Calculated properties

formula & system & method & remark & result \\
\hline
TiN(111) capped by 1 ML O in the next-layer N positions, with one in three O bearing H & reaction OH* + AcOH → OAc* + H2O (AcOH = acetic acid), 0.93 nm² supercell & r²SCAN+rVV10 & not checked against measurements & adsorbed-product state energy with respect to the isolated reactants -0.63 eV; E(separated products) − E(separated reactants) 0.18 eV; desorption energy E$_{des}$ of the gas-phase product 0.81 eV \\
gaseous RuCpCl & name: chloro(cyclopentadienyl)ruthenium & r²SCAN-D4//ωB97X-D3(BJ) & not checked against measurements; a ground state's spin is unsure & AEA 0.81 eV; E(neutral) − E(anion) at the anion's equilibrium geometry 0.93 eV \\
β-silicon carbide & Nb$_{\mathrm{Si}}$, charge state +1 & HSE06 (partly with r²SCAN force constants) + T-matrix & not checked against measurements; the defect's scattering is probably a little low; a weak resonance can come from the cell's size; from a small supercell, whose images affect the defect strongly & resonance frequency for phonon scattering 5.1 THz \\
hydrogen-occupied oxygen vacancy (one H) in a-In-Ga-Zn-O, metal atomic ratio In:Ga:Zn = 4:1:1 & mean over 3 sites with 3×In + 1×Zn around each & HSE06 & a learned potential made the glass; not checked against measurements & ΔE per H for filling the vacancy from H$_2$(g), q = 0 (empty) → +1 (filled), E$_F$ = E$_{CBM}$ (negative = favorable) -0.56 eV; ΔE per H for filling the vacancy from H$_2$(g), q = +2 (empty) → +1 (filled), E$_F$ = E$_{CBM}$ (negative = favorable) -0.09 eV \\